Simulation summary

With MS-B86bl, we obtain for tetragonal Ru1 Ta3 W2 (P4/mmm) (remark: doubtful: it includes the strain energy of another functional's geometry) an energy of formation of -0.2 eV/atom.

Calculations on monoclinic Hf3 Se4 (C2/m) with SCAN+rVV10 (remark: doubtful: it includes the strain energy of another functional's geometry) yield an energy of formation of -1.3 eV/atom.

Calculations on tetragonal Nb1 Sc2 Si2 (P4/mbm) with HSE06 (remark: doubtful: it includes the strain energy of another functional's geometry) yield an energy of formation of -0.7 eV/atom.

With r2SCAN, we obtain for hexagonal Al3 B10 Mg2 (P6/mmm) an energy of formation of -0.2 eV/atom.

Calculations on a sheet of BiInSb2Te6 (Pm) (1 layer) with SevenNet-0+D3(BJ) (machine-learned potential) yield an energy of formation of -0.1 eV/atom.

With MACE-MPA-0 (machine-learned potential), we obtain for rhombohedral Mg2 Pb2 S5 Sn1 (R-3m) an energy of formation of -0.8 eV/atom.

With HSE06, we obtain for orthorhombic S3 Se1 Sn1 W1 (Imm2) (remark: doubtful: it includes the strain energy of another functional's geometry) an energy of formation of -0.4 eV/atom.

Calculations on monoclinic Br4 Ca1 Li1 Na1 (Cm) with PET-OMat-S (machine-learned potential) yield an energy of formation of -1.9 eV/atom.

Calculations on rhombohedral Al2 Ga3 In2 P7 (R3m) with BLYP (remark: doubtful: it includes the strain energy of another functional's geometry) yield an energy of formation of -0.5 eV/atom.

Calculations on CsRbLi2SiO4 (P-1) with MS-PBEl (remark: doubtful: it includes the strain energy of another functional's geometry) yield an energy of formation of -2.2 eV/atom.

With SevenNet-l3i5 (machine-learned potential), we obtain for monoclinic Nb3 Ru5 Ti2 (C2/m) an energy of formation of -0.4 eV/atom.

Calculations on rhombohedral In4 O9 Sr3 (R32) with PBEsol yield an energy of formation of -2.1 eV/atom.

Calculations on Ag5Au3CuSn2 (Cm) with r2SCAN+SOC (remark: doubtful: it includes the strain energy of another functional's geometry) yield an energy of formation of 0.0 eV/atom.

With PBEsol, we obtain for rhombohedral Ag1 La1 Mg1 Pd1 (R3m) an energy of formation of -0.5 eV/atom.

Calculations on monoclinic Mo3 S10 Ta2 (Cm) with MACE-MPA-0 (machine-learned potential) (remark: doubtful: it includes the strain energy of another functional's geometry) yield an energy of formation of -0.9 eV/atom.

Calculations on Ta4Co3IrGe4 (R3m) with MACE-MPA-0 (machine-learned potential) yield an energy of formation of -0.2 eV/atom.

With MS0, we obtain for monoclinic Au1 Ni1 Sn4 (P21/c) (remark: doubtful: it includes the strain energy of another functional's geometry) an energy of formation of -0.1 eV/atom.

With LDA, we obtain for Ir4CuAuZn6 (C2/m) (remark: doubtful: it includes the strain energy of another functional's geometry) an energy of formation of -0.2 eV/atom.

Calculations on orthorhombic Pt5 Ru1 (Amm2) with PBEsol yield an energy of formation of 0.1 eV/atom.

Calculations on trigonal ordered Sn1.5Si5.5C (P3m1) with PET-MAD-S 1.6 (machine-learned potential) yield an energy of formation of 0.4 eV/atom.

Calculations on wurtzite InSb with HSE06 yield an energy of formation of -0.2 eV/atom. When InSb (cubic, F-43m) is measured, the formation enthalpy is -30.5 kJ/mol (298 K).

With PET-OMat-S (machine-learned potential), we obtain for tetragonal Ge2 Ni2 Zr1 (I4/mmm) an energy of formation of -0.6 eV/atom.

Calculations on a 2D sheet of rhombohedral Ba1 I1 Pb1 (R-3m) (layer number N = 1) with SevenNet-l3i5+D3(BJ) (machine-learned potential) yield an energy of formation of -1.2 eV/atom.

With HSE06, we obtain for orthorhombic ordered RbO2I0.25Cl0.75 (Imm2) an energy of formation of -0.7 eV/atom.

Calculations on monoclinic Al2 Ga3 N1 P4 (Cm) with SevenNet-0 (machine-learned potential) yield an energy of formation of -0.4 eV/atom.

Calculations on a 2D sheet of monoclinic Hf1 Se2 Ta1 Te2 (Cm) (layer number N = 1) with HSE06+D3(BJ) (remark: doubtful: it includes the strain energy of another functional's geometry) yield an energy of formation of -0.7 eV/atom.

With PET-MAD-S 1.6 (machine-learned potential), we obtain for monoclinic As2 Bi1 Ga5 In1 Sb3 (Pm) an energy of formation of -0.2 eV/atom.

Calculations on monoclinic B2 La4 O5 (C2/m) with PBEsol yield an energy of formation of -2.5 eV/atom.

Calculations on Ni4CuAg2 (Cmcm) with PBEsol yield an energy of formation of 0.2 eV/atom.

With MACE-MPA-0 (machine-learned potential), we obtain for MgPtPdAl (F-43m) an energy of formation of -0.9 eV/atom.

Calculations on RaBe2P2 (I4/mmm) with r2SCAN+D3(BJ)-ATM yield an energy of formation of -0.8 eV/atom.

Calculations on tetragonal ordered Zr0.8Ti0.2N (I4/m) with vdW-DF2 (remark: doubtful: it includes the strain energy of another functional's geometry) yield an energy of formation of -1.7 eV/atom.